Simulation summary

r2SCAN run on Gd-doped wurtzite GaN with Gd on 16.7% of cation sites, (0001) film, equibiaxial strain 0%, one SQS realization, cell contents Ga40Gd8N48 (remark: not checked against measurements) finished: k_t² = 3.8 %
PBEsol run on In-doped wurtzite AlN with In on 33.3% of cation sites, (0001) film, equibiaxial strain -3%, one SQS realization, cell contents Al32In16N48 (remark: the same calculation in r2SCAN+rVV10 missed its lab check) finished: k_t² = 2.0 %